DFT results

Zr7TiCo4 in P1 (middle pair) was studied in MACE-MPA-0 (machine-learned potential), where its E(pair) − E(isolated defects) equals -0.043 eV. Within BEEF-vdW, YFe4P10Se2 in Imm2 (pair in the close arrangement) (remark: doubtful: it includes the strain energy of another functional's geometry) is found to have an E(pair) − E(isolated defects) of 0.709 eV. Within HSE06+D3(BJ), BiSb11Te12 in C2/m (distant dopant pair) (remark: doubtful: it includes the strain energy of another functional's geometry) is found to have an E(pair) − E(isolated defects) of -0.008 eV. LuIn8As9 in Cm (close pair) was studied in SCAN+rVV10 (remark: doubtful: it includes the strain energy of another functional's geometry), where its E(pair) − E(isolated defects) equals -0.043 eV. Within LDA, In6Se7S in R3m (far pair) (remark: doubtful: it includes the strain energy of another functional's geometry) is found to have an E(pair) − E(isolated defects) of 0.025 eV. Within HSE06, Ta4ScV7 in Cmm2 (pair in the close arrangement) (remark: doubtful: it includes the strain energy of another functional's geometry) is found to have an E(pair) − E(isolated defects) of -0.421 eV. TaTi7N4 in C2/m (distant dopant pair) was studied in PET-OMat-S (machine-learned potential), where its E(pair) − E(isolated defects) equals 0.051 eV. Within PBEsol, Cr7Co in Im-3m (distant dopant pair) (remark: doubtful: the cells may be in different spin or electronic states, so their differences needn't come from the stated change) is found to have an E(pair) − E(isolated defects) of -0.428 eV. Within PBEsol, CdIn5Al6N12 in Amm2 (pair in the close arrangement) is found to have an E(pair) − E(isolated defects) of -0.049 eV. Within PET-OMat-S (machine-learned potential), La3Pd3Ag3Al5Ga in Cm (pair in the close arrangement) is found to have an E(pair) − E(isolated defects) of 0.002 eV. Ni6V6O19Cl2 in P1 (intermediate pair) was studied in PET-OMat-S (machine-learned potential) (remark: doubtful: the cells may differ in a second way, such as a distortion that only some of them made, so their differences needn't come from the stated change), where its E(pair) − E(isolated defects) equals 0.008 eV. Mg7PdC4 in Amm2 (intermediate pair) was studied in r2SCAN, where its E(pair) − E(isolated defects) equals -0.729 eV.